Y2Rh2Si (space group No. 15) was studied in r²SCAN, where its 4d orbital population per Y atom (occupied states) equals 1.9, its E_F-referenced center of mass of the occupied Y 4d partial DOS equals -2.54 eV, its 4d orbital population per Rh atom (occupied states) equals 8.4, its E_F-referenced center of mass of the occupied Rh 4d partial DOS equals -2.82 eV, its 3p orbital population per Si atom (occupied states) equals 2.9 and its E_F-referenced center of mass of the occupied Si 3p partial DOS equals -3.54 eV.

Within r²SCAN, NaC2N3 (space group No. 14) is found to have a 2p orbital population per C atom (occupied states) of 2.0, a barycentre of the filled part of the C 2p band referenced to the valence band edge E_v of -5.29 eV, a 2p orbital population per N atom (occupied states) of 3.7 and a barycentre of the filled part of the N 2p band referenced to the valence band edge E_v of -3.21 eV.

LaNiPdGa (space group P-6m2) was studied in r²SCAN, where its 5d orbital population per La atom (occupied states) equals 2.1, its E_F-referenced center of mass of the occupied La 5d partial DOS equals -2.47 eV, its 4f orbital population per La atom (occupied states) equals 0.2, its E_F-referenced center of mass of the occupied La 4f partial DOS equals -1.99 eV, its 3d orbital population per Ni atom (occupied states) equals 8.9 and its E_F-referenced center of mass of the occupied Ni 3d partial DOS equals -1.74 eV.

Within r2SCAN+rVV10, Cs6Au3I2Br (space group No. 12) is found to have a 5p orbital population per Cs atom (occupied states) of 6.0, a barycentre of the filled part of the Cs 5p band referenced to the valence band edge E_v of -7.34 eV, a 5d orbital population per Au atom (occupied states) of 10, a barycentre of the filled part of the Au 5d band referenced to the valence band edge E_v of -1.07 eV, a 5p orbital population per I atom (occupied states) of 5.7 and a barycentre of the filled part of the I 5p band referenced to the valence band edge E_v of -0.88 eV.